gas-phase dissociative ionization e⁻ + ZrCpF3 → ZrF3 + Cp⁺ + 2 e⁻ / PBE0-D3(BJ)//ωB97X-D3(BJ) (remark: not checked against measurements) / 0 K thermochemical limit for the reaction: 12.34 eV
gas-phase dissociative ionization e⁻ + ScCl2(OEt) → ScCl(OEt) + Cl⁺ + 2 e⁻ / PBE0-D3(BJ)//ωB97X-D3(BJ) (remark: not checked against measurements) / 0 K thermochemical limit for the reaction: 18.17 eV
gas-phase negative ion production via e⁻ + CF2=CH → CF2C + H⁻, parent molecule: 2,2-difluorovinyl radical / PBE0-D3(BJ)//ωB97X-D3(BJ) (remark: not checked against measurements) / 0 K thermochemical limit for the reaction: 3.99 eV
process e⁻ + GaH3(CO) → GaH3⁻ + CO (DEA, gas phase) / B2GP-PLYP-D3(BJ)//ωB97X-D3(BJ) (remark: not checked against measurements) / 0 K thermochemical limit for the reaction: 0.10 eV